Simulation summary

| crystal | space group | system | theory | single-axis r.m.s. atomic displacement √⟨u²⟩ of F at T = 0 K (r2SCAN with Hubbard U) [Å] | single-axis r.m.s. atomic displacement √⟨u²⟩ of F at T = 298 K (r2SCAN with Hubbard U) [Å] |
|---|---|---|---|---|---|
| AgUF6 | P42/m | element: F | harmonic phonons (r2SCAN+U, with PBEsol+U's Born charges) | 0.0705 | 0.151 |